a-InGaZnO₄ (low density, 4.75 g/cc), O atom (neighbours Ga at 1.85 Å (which has 4 O), Ga at 1.89 Å (4 O), Zn at 1.91 Å (3 O)), defect-free, melt-quenched sample 2, broadened by 1 eV, energy scale aligned to the experimental peak of ZnO by r2SCAN with half a core hole (remark: such values missed their lab check; a learned potential made the glass) → photon energy at which the O K-edge absorption cross section first reaches 0.25 Mb 533.12 eV, centre of gravity of the oxygen K-edge X-ray absorption spectrum over 528–548 eV 538.85 eV, energy position of peak 1 of 2 in the O K-edge X-ray absorption near-edge structure 535.2 eV, energy of the 2nd of 2 peaks in the O K-edge XANES 537.6 eV
amorphous 2:1:2 indium-gallium-zinc oxide, O atom (neighbours Ga at 1.87 Å (which has 4 O), Zn at 1.94 Å (4 O), Zn at 2.06 Å (4 O), Zn at 2.09 Å (4 O)), quenched structure 4 without defects, reorganized into a lower-energy form, spectrum broadened by 1 eV, energy scale aligned using the measured ZnO peak by r2SCAN with half a core hole (remark: such values missed their lab check; a learned potential made the glass) → photon energy at which the O K-edge absorption cross section first reaches 0.25 Mb 532.71 eV, centre of gravity of the oxygen K-edge X-ray absorption spectrum over 528–548 eV 538.86 eV, energy position of peak 1 of 2 in the O K-edge X-ray absorption near-edge structure 536.8 eV, energy of the 2nd of 2 peaks in the O K-edge XANES 542.2 eV
amorphous 1:3:6 indium-gallium-zinc oxide, O atom (neighbours Ga at 1.83 Å (which has 3 O), Zn at 2.04 Å (4 O), Zn at 2.12 Å (4 O), Zn at 2.21 Å (3 O); 2.49 Å from the defect) at an O vacancy (charge 0; the missing O was bonded to 1 Ga and 3 Zn; nearest metals Zn at 1.4 Å, Zn at 1.6 Å, Zn at 2.0 Å, Ga at 2.5 Å and Zn at 2.9 Å), 1 eV line broadening, absolute energy scale set by the measured peak of ZnO by LAK with a full core hole on r2SCAN geometries (remark: such values missed their lab check; a learned potential made the glass) → photon energy at which the O K-edge absorption cross section first reaches 0.25 Mb 531.20 eV, centre of gravity of the oxygen K-edge X-ray absorption spectrum over 528–548 eV 538.37 eV, energy position of peak 1 of 4 in the O K-edge X-ray absorption near-edge structure 533.4 eV, energy of the 2nd of 4 peaks in the O K-edge XANES 537.0 eV, energy position of peak 3 of 4 in the O K-edge absorption spectrum 539.7 eV, 4th peak energy in O K-XANES (of 4 peaks) 545.4 eV
a-InZnO (In:Zn = 1:1), O atom (neighbours Zn at 1.93 Å (which has 5 O), Zn at 1.98 Å (4 O), Zn at 2.01 Å (4 O), In at 2.25 Å (6 O)), defect-free, melt-quenched sample 3, broadened by 1 eV, energy scale aligned to the experimental peak of ZnO by r2SCAN with half a core hole (remark: such values missed their lab check; a learned potential made the glass) → photon energy at which the O K-edge absorption cross section first reaches 0.25 Mb 531.79 eV, centre of gravity of the oxygen K-edge X-ray absorption spectrum over 528–548 eV 538.73 eV, energy position of peak 1 of 3 in the O K-edge X-ray absorption near-edge structure 534.0 eV, energy of the 2nd of 3 peaks in the O K-edge XANES 537.6 eV, energy position of peak 3 of 3 in the O K-edge absorption spectrum 547.0 eV